{"compound": "MgZnCd₃Te₅", "space_group": "P1", "method": "HSE", "remark": "doubtful: it includes the strain energy of another functional's geometry", "mixing enthalpy with respect to I4̄ MgZn₄Te₅ and I4̄ MgCd₄Te₅ [meV per atom]": 1.997}